Simulation summary

Compound	Functional	Result
P4/mbm Nb3Si2(110) on I4/m Ba2CaWO6(112)	r2SCAN+rVV10	shortest interatomic distance across the interface 1.74 Å; interfacial dipole 1.57 eV
Tb (0001) [P6_3/mmc]/HfZrO4 (110) [P-1] [baddeleyite (110)] junction	r2SCAN+rVV10	shortest interatomic distance across the interface 2.21 Å; interfacial dipole 1.09 eV
Sn (100) [I4_1/amd]/K3As (0001) [P6_3/mmc] junction	r2SCAN+rVV10	shortest interatomic distance across the interface 2.84 Å; interfacial dipole 3.09 eV
R-3m Pt3Te4(0001) on R-3 CaPdF6(01-12)	r2SCAN+rVV10	shortest interatomic distance across the interface 2.53 Å; interfacial dipole -1.60 eV
Pd (111) [Fm-3m]/Si2N2O (100) [Cmc2_1] junction	r2SCAN+rVV10	shortest interatomic distance across the interface 2.06 Å
TaO2 (100) [P4_2/mnm]/Rb2Se3 (110) [Cmc2_1] junction	r2SCAN+rVV10	shortest interatomic distance across the interface 2.52 Å; interfacial dipole 0.715 eV
Fm-3m Cu(100) on F-43m SiGe(110)	r2SCAN+rVV10	shortest interatomic distance across the interface 2.28 Å; interfacial dipole -0.363 eV
MnSb (10-10) [P6_3/mmc]/SrIn2P2 (10-10) [P6_3/mmc] junction	r2SCAN+rVV10	shortest interatomic distance across the interface 2.60 Å; interfacial dipole 1.22 eV
Fm-3m Al(100) on Cmc21 Al4CO4(010), fit 2	r2SCAN+rVV10	shortest interatomic distance across the interface 1.76 Å; interfacial dipole -0.574 eV
Cu (110) [Fm-3m]/Te (10-10) [P3_121] junction	r2SCAN+rVV10	shortest interatomic distance across the interface 2.55 Å; interfacial dipole 0.210 eV
Fm-3m Ni(100) on Fm-3m MgS(100)	r2SCAN+rVV10	shortest interatomic distance across the interface 2.24 Å; interfacial dipole 2.25 eV
RuO2 (100) [P4_2/mnm]/Ga2Se3 (010) [Cc] junction	r2SCAN+rVV10	shortest interatomic distance across the interface 1.85 Å; interfacial dipole 0.535 eV
Pt (100) [Fm-3m]/CsPbCl3 (100) [Pm-3m] junction	r2SCAN+rVV10	shortest interatomic distance across the interface 2.40 Å; interfacial dipole 0.984 eV
Pm-3m SrMg(111) on P63mc PbI2(0001) [4H polytype]	r2SCAN+rVV10	shortest interatomic distance across the interface 2.90 Å; interfacial dipole -2.33 eV
TiAl (101) [P4/mmm]/BaPdS2 (110) [Cmcm] junction	r2SCAN+rVV10	shortest interatomic distance across the interface 2.33 Å; interfacial dipole 1.35 eV
WSi2 (001) [I4/mmm]/SrO (100) [Fm-3m] junction	r2SCAN+rVV10	shortest interatomic distance across the interface 1.68 Å; interfacial dipole 2.87 eV
Pm-3m YZn(110) on F-43m NbRuSb(110)	r2SCAN+rVV10	shortest interatomic distance across the interface 2.58 Å; interfacial dipole -0.289 eV
LaRh2 (100) [Fd-3m]/As2Te3 (001) [C2/m] junction	r2SCAN+rVV10	shortest interatomic distance across the interface 2.41 Å; interfacial dipole -1.22 eV
Zn (0001) [P6_3/mmc]/La2SiO5 (010) [P2_1/c] junction	r2SCAN+rVV10	shortest interatomic distance across the interface 2.03 Å; interfacial dipole 1.29 eV
Ag (100) [Fm-3m]/CuScO2 (11-20) [P6_3/mmc] junction, coincidence cell 2	r2SCAN+rVV10	shortest interatomic distance across the interface 2.47 Å; interfacial dipole 0.911 eV
ScAl3 (110) [Pm-3m]/In2Se3 (10-10) [P6_1] junction	r2SCAN+rVV10	shortest interatomic distance across the interface 2.48 Å; interfacial dipole -1.10 eV
TiAl (110) [P4/mmm]/RbCl (100) [Fm-3m] junction	r2SCAN+rVV10	shortest interatomic distance across the interface 2.67 Å; interfacial dipole 2.01 eV
YPd3 (100) [Pm-3m]/ScF3 (100) [Pm-3m] junction	r2SCAN+rVV10	shortest interatomic distance across the interface 2.35 Å; interfacial dipole -0.747 eV
LaAlO3 (01-12) [R-3c]/Sb2S3 (100) [Pnma] junction, coincidence cell 2	r2SCAN+rVV10	shortest interatomic distance across the interface 2.05 Å